Simulation summary

| crystal | case | functional | remark | result |
|---|---|---|---|---|
| interfacial Cl in the Cu(111)/Si3N4(0001) coincidence interface (beta polymorph of Si3N4) | one solute per 0.50 nm² of interface, lattice-matched at 9:1 surface cells with a 0° twist, mismatch strain of -0.3% and -0.3% taken up by Si3N4 | r2SCAN meta-GGA | this method missed its lab check; an idealized interface, with no sites tried inside the Si3N4; the conductor would break within itself first; the fracture surfaces are metastable; includes a transfer of charge that parted faces wouldn't have | Rice-Wang ΔW_sep per solute, solute retained on the cleaved Si3N4 surface (< 0 embrittling) -1.93 eV; change in Griffith work of interfacial separation due to the solute, per unit area, solute on the Si3N4 free surface after cleavage -0.62 J/m² |
| Cl substituting for Si at the (114)[1-10] symmetric tilt grain boundary in C11b MoSi2 | one solute atom per 0.81 nm² | r2SCAN meta-GGA | not checked against measurements; the host has moments that may be an artifact; the fracture surfaces are metastable | effect of solute on work of separation, per solute atom, Rice-Wang (positive = cohesion-enhancing, negative = embrittling), without solute rearrangement to other surface sites -2.64 eV; ΔW_sep (solute at its as-cleaved surface site) -0.52 J/m²; free-surface segregation energy ΔE_seg^FS in MoSi2, relative to the solute on a substitutional bulk site, with the solute where cleavage leaves it (negative = segregation favored) -4.71 eV |
| fluorine solute at the Σ5 (310)[001] coincidence-site-lattice symmetric tilt boundary in bcc tungsten | one solute per 0.79 nm² of boundary area | DFT (PBEsol) | only its sign in r2SCAN was checked against measurements | effect of solute on work of separation, per solute atom, Rice-Wang (positive = cohesion-enhancing, negative = embrittling), without solute rearrangement to other surface sites -3.95 eV |
| boron substituted for silicon at the (112)[1-10] symmetrical tilt grain boundary in C11b-structured WSi2 | one solute per 0.82 nm² of boundary area | DFT (PBEsol) | not checked against measurements | free-surface minus interface segregation energy per solute atom (Rice-Wang, negative = embrittling), with the most stable site on either fracture surface 1.22 eV |
| magnesium at the [1-10] tilt Σ11 (113) symmetric coincidence-site-lattice grain boundary in FCC Ir | one solute per 0.86 nm² of boundary area | DFT (PBEsol) | only its sign in r2SCAN was checked against measurements | effect of solute on work of separation, per solute atom, Rice-Wang (positive = cohesion-enhancing, negative = embrittling), without solute rearrangement to other surface sites -1.01 eV |
| N at the coincidence interface of Ru(0001) with N-terminated wurtzite AlN(000-1) | one solute per 0.76 nm² of interface, lattice-matched at 4:3 surface cells with a 30° twist, mismatch strain of 0.5% and 0.5% taken up by AlN | RPBE | the same calculation in r2SCAN missed its lab check; an idealized interface, with no sites tried inside the AlN; includes a transfer of charge that parted faces wouldn't have | Rice-Wang ΔW_sep per solute, solute retained on the cleaved AlN surface (< 0 embrittling) -2.17 eV |
| Ti substituting for Al at the Σ5 (310)[001] symmetric tilt grain boundary in θ-CuAl2 | one solute atom per 0.91 nm² | r2SCAN meta-GGA | not checked against measurements | effect of solute on work of separation, per solute atom, Rice-Wang (positive = cohesion-enhancing, negative = embrittling), without solute rearrangement to other surface sites 0.58 eV; ΔW_sep (solute at its as-cleaved surface site) 0.10 J/m²; free-surface segregation energy ΔE_seg^FS in CuAl2, relative to the solute on a substitutional bulk site, with the solute where cleavage leaves it (negative = segregation favored) 0.07 eV |
| Co at the Σ13 (431)[-111] symmetric tilt grain boundary in fcc Cu | one solute per 0.98 nm² of boundary area | r2SCAN meta-GGA | only its sign was checked against measurements | free-surface minus interface segregation energy per solute atom (Rice-Wang, negative = embrittling), with the most stable site on either fracture surface 0.02 eV; segregation-induced change in ideal work of fracture per unit area, solute at its most stable site on either fracture surface 0.00 J/m² |
| P substituting for Co at the coincidence interface of Si-terminated CoSi2(111) with two sheets of graphene | 1 solute atom/1.10 nm², supercell matching 3:7 surface cells, rotation θ = 10.9°, ε(graphene) = 0.1%, 0.1% | RPBE+D4 | the same calculation in r2SCAN missed its lab check; an idealized interface, with no sites tried inside the graphene | Rice-Wang ΔW_sep per solute, solute retained on the cleaved CoSi2 surface (< 0 embrittling) 0.09 eV |
| interstitial B at the coincidence interface of RuAl(110) with N-terminated TiN(111) | one solute per 1.64 nm² of interface, lattice-matched at 13:21 surface cells with a 11.3° twist, mismatch strain of 1.7% and -1.2% taken up by TiN | RPBE | the same calculation in r2SCAN missed its lab check; an idealized interface, with no sites tried inside the TiN | Rice-Wang ΔW_sep per solute, solute retained on the cleaved TiN surface (< 0 embrittling) -1.67 eV |
| interstitial C at the metastable form of the coincidence interface of Al-terminated θ-CuAl2(001) with N-terminated WC-type TaN(0001) | one solute atom per 1.08 nm², matched at 3:15 surface cells, rotated by 15°, TaN strained by 0.1% and -3.7% | r2SCAN meta-GGA | this method missed its lab check; an idealized interface, with no sites tried inside the TaN; the clean interface may be only metastable; a lower structure may exist; the fracture surfaces are metastable; a lower, rearranged form isn't counted; the conductor would break within itself first | Rice-Wang ΔW_sep per solute, solute retained on the cleaved TaN surface (< 0 embrittling) 0.14 eV; change in Griffith work of interfacial separation due to the solute, per unit area, solute on the TaN free surface after cleavage 0.02 J/m² |
| tantalum solute at the Σ5 (210)[001] coincidence-site-lattice symmetric tilt boundary in bcc molybdenum | one solute per 0.89 nm² of boundary area | RPBE | only its sign in r2SCAN was checked against measurements | effect of solute on work of separation, per solute atom, Rice-Wang (positive = cohesion-enhancing, negative = embrittling), without solute rearrangement to other surface sites 0.17 eV |
| O at the coincidence interface of Cu(111) with two sheets of graphene | one solute atom per 0.66 nm², matched at 12:13 surface cells, rotated by 16.1°, graphene strained by -1.5% and -1.5% | RPBE+D4 | the same calculation in r2SCAN missed its lab check; an idealized interface, with no sites tried inside the graphene | change in ideal cleavage energy per impurity atom with the impurity staying on graphene (Rice–Wang, negative if weakening) 2.51 eV |
| C interstitial at the coincidence-site-lattice interface between NiAl(110) and Si-terminated 3C-SiC(111) | one solute per 1.16 nm² of interface, lattice-matched at 10:14 surface cells with a 10.9° twist, mismatch strain of 1.4% and -0.6% taken up by SiC | RPBE | the same calculation in r2SCAN missed its lab check; an idealized interface, with no sites tried inside the SiC | Rice-Wang ΔW_sep per solute, solute retained on the cleaved NiAl surface (< 0 embrittling) 0.17 eV |
| Zn substituting for Al at the Σ5 (310)[001] symmetric tilt grain boundary in CsCl-type RuAl | one solute atom per 0.84 nm² | r2SCAN meta-GGA | not checked against measurements | effect of solute on work of separation, per solute atom, Rice-Wang (positive = cohesion-enhancing, negative = embrittling), without solute rearrangement to other surface sites -0.10 eV; ΔW_sep (solute at its as-cleaved surface site) -0.02 J/m²; free-surface segregation energy ΔE_seg^FS in RuAl, relative to the solute on a substitutional bulk site, with the solute where cleavage leaves it (negative = segregation favored) -0.79 eV |
| C at the coincidence heterointerface of Cu(111) on Si-terminated 3C-SiC(111) | one solute per 0.72 nm² of interface, lattice-matched at 13:9 surface cells with a 13.9° twist, mismatch strain of -1.4% and -1.4% taken up by SiC | r2SCAN meta-GGA | this method missed its lab check; an idealized interface, with no sites tried inside the SiC; the conductor would break within itself first | solute-induced change in the work of separation per solute atom in the Rice-Wang model, solute on the Cu side after fracture (negative = embrittling) 0.04 eV; change in the Griffith work of interfacial separation due to the solute (solute on the Cu fracture surface) 0.01 J/m² |
| Cl substituting for Si at the Σ5 (310)[001] symmetric tilt grain boundary in fluorite NiSi2 | one solute atom per 0.92 nm² | r2SCAN meta-GGA | not checked against measurements; the fracture surfaces are metastable; the cut leaves faces that lie above the crystal's plain ones | free-surface minus interface segregation energy per solute atom (Rice-Wang, negative = embrittling), with the most stable site on either fracture surface -2.36 eV; segregation-induced change in ideal work of fracture per unit area, solute at its most stable site on either fracture surface -0.41 J/m²; E_seg^FS (substitutional in bulk NiSi2 → lowest-energy site on either fracture surface, negative = bound) -4.21 eV |
| O solute at the CSL-matched Mo(110)‖Ru(0001) interface | 1 solute per 1.05 nm², 15:16 surface unit cell match, twist angle 24.7°, Ru strain 3% and 0.9% | r2SCAN meta-GGA | this method missed its lab check; an idealized interface, with no sites tried inside the Ru | solute-induced change in the work of separation per solute atom in the Rice-Wang model, solute on the Mo side after fracture (negative = embrittling) -3.06 eV; change in the Griffith work of interfacial separation due to the solute (solute on the Mo fracture surface) -0.47 J/m² |
| Cu at the Ir/TaN coincidence phase boundary, (111) plane of Ir against the Ta-terminated (0001) plane of WC-type TaN | one solute per 1.02 nm² of interface, lattice-matched at 16:13 surface cells with a 13.9° twist, mismatch strain of 2.7% and 2.7% taken up by TaN | RPBE | the same calculation in r2SCAN missed its lab check; an idealized interface, with no sites tried inside the TaN; the conductor would break within itself first | solute-induced change in the work of separation per solute atom in the Rice-Wang model, solute on the Ir side after fracture (negative = embrittling) -0.18 eV |
| substitutional Cu on the Sc site at the Σ5 (310)[001] symmetric tilt grain boundary in L1₂-ordered Al3Sc | one solute per 1.06 nm² of boundary area | RPBE | not checked against measurements | effect of solute on work of separation, per solute atom, Rice-Wang (positive = cohesion-enhancing, negative = embrittling), without solute rearrangement to other surface sites -0.11 eV |
| interfacial Si in the Ir(111)/Si3N4(0001) coincidence interface (beta polymorph of Si3N4) | one solute per 1.60 nm² of interface, lattice-matched at 25:3 surface cells with a 30° twist, mismatch strain of 3.2% and 3.2% taken up by Si3N4 | RPBE | the same calculation in r2SCAN missed its lab check; an idealized interface, with no sites tried inside the Si3N4 | solute-induced change in the work of separation per solute atom in the Rice-Wang model, solute on the Ir side after fracture (negative = embrittling) 0.25 eV |
| S substituting for Si at the coincidence interface of tetragonal WSi2(110) with Si-terminated 3C-SiC(111) | one solute atom per 0.71 nm², matched at 4:9 surface cells, rotated by 0.2°, SiC strained by -1.7% and -2.5% | RPBE | the same calculation in r2SCAN missed its lab check; an idealized interface, with no sites tried inside the SiC | Rice-Wang ΔW_sep per solute, solute retained on the cleaved WSi2 surface (< 0 embrittling) -0.53 eV |
| F at the Rh(111)/TiN(111) coincidence interface with Ti-terminated TiN | one solute per 1.00 nm² of interface, lattice-matched at 16:13 surface cells with a 13.9° twist, mismatch strain of -0.4% and -0.4% taken up by TiN | DFT (PBEsol) | the same calculation in r2SCAN missed its lab check; an idealized interface, with no sites tried inside the TiN; the conductor would break within itself first | solute-induced change in the work of separation per solute atom in the Rice-Wang model, solute on the Rh side after fracture (negative = embrittling) -1.65 eV |
| oxygen at the coincidence interface joining Ru(0001) to a graphene bilayer | 1 solute atom/0.82 nm², supercell matching 13:16 surface cells, rotation θ = 13.9°, ε(graphene) = -1%, -1% | rev-vdW-DF2 | the same calculation in r2SCAN missed its lab check; an idealized interface, with no sites tried inside the graphene | solute-induced change in the work of separation per solute atom in the Rice-Wang model, solute on the Ru side after fracture (negative = embrittling) -1.30 eV |
| interstitial F at the (113) twin boundary in C54 TiSi2 | one solute atom per 0.72 nm², with a the shortest axis and c the longest | DFT (PBEsol) | not checked against measurements; the fracture surfaces are metastable | effect of solute on work of separation, per solute atom, Rice-Wang (positive = cohesion-enhancing, negative = embrittling), without solute rearrangement to other surface sites -1.92 eV |
| interstitial O at the coincidence interface of Al3Sc(111) with Ti-terminated TiN(111) | one solute atom per 0.87 nm², matched at 1:4 surface cells, rotated by 0°, TiN strained by -3.4% and -3.4% | RPBE | the same calculation in r2SCAN missed its lab check; an idealized interface, with no sites tried inside the TiN; the conductor would break within itself first | Rice-Wang ΔW_sep per solute, solute retained on the cleaved Al3Sc surface (< 0 embrittling) -1.21 eV |
| boron at the coincidence-lattice interface between the (001) faces of Mo and TiN | one solute per 0.79 nm² of interface, lattice-matched at 8:9 surface cells with a 45° twist, mismatch strain of -0.7% and -0.7% taken up by TiN | RPBE | the same calculation in r2SCAN missed its lab check; an idealized interface, with no sites tried inside the TiN | Rice-Wang ΔW_sep per solute, solute retained on the cleaved TiN surface (< 0 embrittling) 2.77 eV |
| O at the Ir(111)/TiN(001) coincidence interface | one solute per 1.02 nm² of interface, lattice-matched at 16:11 surface cells with a 4.3° twist, mismatch strain of 3.6% and 0.3% taken up by TiN | DFT (PBEsol) | the same calculation in r2SCAN missed its lab check; an idealized interface, with no sites tried inside the TiN | solute-induced change in the work of separation per solute atom in the Rice-Wang model, solute on the Ir side after fracture (negative = embrittling) -1.40 eV |
| nitrogen interstitial at the coincident-site interface joining Al3Sc(111) to the O-terminated α-quartz-type SiO2(0001) face | one solute per 0.87 nm² of interface, lattice-matched at 3:4 surface cells with a 30° twist, mismatch strain of 1.7% and 1.7% taken up by SiO2 | r2SCAN meta-GGA | this method missed its lab check; an idealized interface, with no sites tried inside the SiO2; the partner has distorted; a lower structure may exist; the conductor would break within itself first; the fracture surfaces are metastable; the bare oxygen-rich face may have a lower form | Rice-Wang ΔW_sep per solute, solute retained on the cleaved Al3Sc surface (< 0 embrittling) 0.71 eV; change in Griffith work of interfacial separation due to the solute, per unit area, solute on the Al3Sc free surface after cleavage 0.13 J/m² |
| S substituting for Cu at the coincidence interface of Al-terminated θ-CuAl2(001) with two sheets of graphene | 1 solute atom/1.08 nm², supercell matching 3:20 surface cells, rotation θ = 15°, ε(graphene) = 3.5%, -0.4% | rev-vdW-DF2 | the same calculation in r2SCAN missed its lab check; an idealized interface, with no sites tried inside the graphene | Rice-Wang ΔW_sep per solute, solute retained on the cleaved CuAl2 surface (< 0 embrittling) -0.23 eV |
| substitutional Cl on Ni sites at the (110) twin boundary of MnP-type NiSi | one solute per 0.68 nm² of boundary area | DFT (PBEsol) | not checked against measurements; the fracture surfaces are metastable | effect of solute on work of separation, per solute atom, Rice-Wang (positive = cohesion-enhancing, negative = embrittling), without solute rearrangement to other surface sites -4.75 eV |
| Ni-substituting Ag at the [001] symmetric tilt Σ5 (310) grain boundary in CsCl-type NiAl | one solute per 0.78 nm² of boundary area | r2SCAN meta-GGA | not checked against measurements; the host has moments that may be an artifact | effect of solute on work of separation, per solute atom, Rice-Wang (positive = cohesion-enhancing, negative = embrittling), without solute rearrangement to other surface sites -0.34 eV; ΔW_sep (solute at its as-cleaved surface site) -0.07 J/m²; free-surface segregation energy ΔE_seg^FS in NiAl, relative to the solute on a substitutional bulk site, with the solute where cleavage leaves it (negative = segregation favored) -1.15 eV |